First-principles data

Crystal; System; Functional; Remark; Result
surface reaction MoF5_ad → MoF4_ad + F_ad on Si-terminated MoSi2(112) (tetragonal phase) in the presence of 19.4 coadsorbed Mo per nm²; 1.24 nm² surface supercell; r2SCAN+rVV10//rev-vdW-DF2; "the same calculation in rev-vdW-DF2 missed its lab check on clean surfaces' barriers; the surface itself rearranges; an adsorbed state may be short-lived; it may split as it lands; the barrier may be far too high, as the top wasn't joined to the reactant; no saddle, as the path falls straight to the products; further bonds break past the saddle"; peak energy of the proposed reaction pathway with respect to the adsorbed reactant 0.43 eV
a-SiO2 capped with 2.1 trimethylsiloxy and 2.1 OH groups per nm²; "surface C atom (bonded to 3 H, and to C of the adsorbate; level with the adsorbate-free surface's top heavy atom) beside reacted CO (turned into C2H3O (with CH3 from the slab, on Si)), surface coverage 0.69 nm⁻²"; r2SCAN ΔSCF on r2SCAN+rVV10 geometries; "its lab check passed, but had no case like this; one small patch, and a learned potential made the glass; the surface is metastable, as it has a lower form; other products may be lower"; E_B(C 1s) (adsorbate-free surface E_vac = 0, calibrated to one experimental line) 289.65 eV